| compound | system | functional | remark | C_Q(¹⁷O) [MHz] | electric-field-gradient (EFG) asymmetry η |
|---|---|---|---|---|---|
| amorphous InGaZnO4 (cooled at 3 K/ps) | O atom (bonded to 2 In, 1 Ga and 1 Zn at 1.88 to 2.51 Å), defect-free, quenched sample 5 | r²SCAN | such values missed their lab check; a learned potential made the glass | -2.16 | 0.70 |